First-principles data

optB88-vdW gives a 2D sheet of trigonal Pt1 S2 (No. 164) (4 monolayers) a VBM depth below vacuum of 5.6 eV.
GGA-PBE predicts that the (110) surface of rutile MgF2 (P42/mnm) (9.8 Å film) has a VBM depth below vacuum of 8.7 eV.
GGA-PBE predicts that trigonal Ge2 Si1 Sn1(11$\bar{2}$0) surface (No. 156) (4.1 Å slab, dangling bonds saturated with H) has a VBM depth below vacuum of 5.5 eV.
GGA-PBEsol predicts that monoclinic H1 K1 S1(0 1 0) surface (No. 11) (film 9.7 angstroms in thickness) has a VBM depth below vacuum of 4.9 eV.